First-principles data

[B3PW91] LuTaN2O [Fmm2]: calculated lowest direct bandgap = 3.290 eV
[PET-MAD-S 1.6 (machine-learned potential)] K2PbSnBi2 [P3m1, trigonal]: formation energy per atom = -0.37 eV atom⁻¹
[PET-OMat-S (machine-learned potential)] C49 zirconium disilicide (remark: without LO-TO splitting): highest Γ-point phonon frequency = 423 cm-1
[r2SCAN meta-GGA] Cs2PbCl2At2 [I4/mmm, tetragonal], at 1.5 GPa: average volume per atom = 42.0 Å3/atom
[r2SCAN+D3(BJ)] cadmium monoxide [F-43m, cubic] (remark: doubtful: the gap is so narrow that the bands may be crossed or inverted): calculated band gap Eg = 0.04 eV [observed: CdO (Fm-3m): optical gap = 2.29 eV (polycrystal, direct, Burstein-shifted, electron concentration 0.9 to 1.6e20 cm-3, photocurrent quantum yield spectra)]
[r2SCAN meta-GGA] TaNbW6 [P4/mmm, tetragonal]: lowest zone-centre optic mode frequency (negative when imaginary) = 129.0 cm-1
[r2SCAN meta-GGA] tetragonal barium dioxide, -0.75% uniaxial strain along [110]: calculated band gap Eg = 2.75 eV
[LAK] Si7C [P-4m2, tetragonal], -2.4% biaxial strain in the (110) plane: strain energy = 15.08 meV/atom, mean biaxial stress (tension positive) = -5.827 GPa
[AM05] VTa3Nb2C6 [P3m1, trigonal]: formation energy per atom = -0.60 eV atom⁻¹
[HSE06 hybrid DFT] MnGa [Pm-3m, cubic]: net spin moment = 2.07 Bohr magnetons per atom
[HSE06 hybrid DFT] In2SnTe3S2 [P1, triclinic]: orientationally averaged effective hole mass (harmonic average) = 1.054 mₑ
[rVV10] MgGa2Ge [P4/mmm, tetragonal] (remark: doubtful): average Fermi velocity = 8.834 10⁵ m/s
[r2SCAN+D3(BJ)] InGaSTe [P-3m1], -1.5% biaxial strain in the (0001) plane, other dimensions held: strain energy = 3.871 meV/atom, mean biaxial stress (tension positive) = -1.523 GPa
[DFT (PBEsol)] Cu10InSn [C2/m]: lowest zone-centre optic mode frequency (negative when imaginary) = 48.97 cm-1
[HSE12s] Mg2BeHgZn2Te6 [C2, monoclinic]: longitudinal acoustic velocity (polycrystalline average) = 3.683 km s⁻¹, transverse sound velocity vt of the polycrystalline aggregate = 1.958 km s⁻¹, Debye temperature derived from elastic moduli = 209.2 K
[r2SCAN-L] MgHgS2 [C2/m, monoclinic]: average volume per atom = 22.1 Å3/atom
[r2SCAN meta-GGA] AgTaW2Mo4 [P4/mmm, tetragonal]: formation energy per atom = 0.23 eV atom⁻¹
[r2SCAN meta-GGA] Y3RuNi2 [P4/mmm]: mass per unit volume = 6.966 g/cm³, mean nearest-neighbor separation = 2.914 Å, lattice constant a = 3.378 Å, cell parameter along the c axis = 10.14 Å, mean distance d_avg of the 14 nearest atoms from the Ni site = 3.119 Å
[PET-OMat-S (machine-learned potential)] cubic barium silicide, -2.4% biaxial strain in the (001) plane: lowest zone-centre optic mode frequency (negative when imaginary) = 62.45 cm-1
[DFT (PBEsol)] NbTiGe [I4/mmm, tetragonal]: c33 = 322.2 GPa, c44 = 77.46 GPa, polarization-averaged intraband plasma energy = 3.882 eV, intraband plasma energy for polarisation parallel to the basal plane = 4.382 eV, ħω_p,c = 2.610 eV, direction-averaged ρλ = 13.77 10⁻¹⁶ Ω m²
[r2SCAN meta-GGA] MgBi2ZrO6 [R-3, rhombohedral]: lowest zone-centre optic mode frequency (negative when imaginary) = 76.62 cm-1, ε∞ (isotropic average) = 5.282, direction-averaged n(0) = 2.298, birefringence Δn (ne − no) = 0.024
[DFT (PBEsol)] LaIrH6 [R-3m, rhombohedral], +1.2% biaxial strain in the (11-20) plane (remark: without LO-TO splitting): highest Γ-point phonon frequency = 2077 cm-1
[rVV10] LiYCl4 [C2/m, monoclinic]: average volume per atom = 24.8 Å3/atom
[r2SCAN meta-GGA] YCo [Cmcm, orthorhombic], on the lattice of YGe: mean nearest-neighbor separation = 2.594 Å, mean distance d_avg of the 9 nearest atoms from the Co site = 2.889 Å
[DFT (PBEsol)] NaLiCu2S2 [Imm2, orthorhombic]: average volume per atom = 16.1 Å3/atom
[PET-OMat-S (machine-learned potential)] TaNiGe2 [P4/mmm] (remark: without LO-TO splitting): highest Γ-point phonon frequency = 199 cm-1
[r2SCAN meta-GGA] MgHg2ZnSe4 [R3m, rhombohedral], +1.6% uniaxial strain along [0001]: lowest zone-centre optic mode frequency (negative when imaginary) = 20.09 cm-1
[HSE06+D3] LuScTe2BrCl [Pmm2, orthorhombic], +1.5% biaxial strain in the (001) plane: calculated band gap Eg = 1.48 eV
[DFT (PBEsol)] Sc4CS3 [I4/mmm, tetragonal]: average volume per atom = 16.0 Å3/atom
[TASK] N2S3O [Cc, monoclinic], at 2 GPa: calculated lowest direct bandgap = 2.578 eV
[r2SCAN meta-GGA] Fr2LuAgBr6 [Fm-3m, cubic], -0.75% uniaxial strain along [110]: strain energy = 0.167 meV/atom, uniaxial stress (+ tensile, − compressive) = -0.208 GPa
[LMBJ] InSbO3 [R3m, rhombohedral]: orientationally averaged effective hole mass (harmonic average) = 2.442 mₑ